Computed values

formula, case, functional, remark, ¹⁷⁷Hf isotropic hyperfine parameter a_iso [MHz], ¹⁷⁷Hf dipolar HFC A_dip (A∥ = A_iso + 2A_dip) [MHz]
m-HfO2, "La–Sc defect pair (La_Hf–Sc_Hf), charge -1, spin 1/2, about C1 symmetry, nucleus: Hf with 7 O at 2.02 to 2.30 Å, 3.82 Å from the atom with the most spin", PBEsol on HSE06 geometries, this charge is never the stable one; the isotropic part lacks core polarization, -0.92, 2.23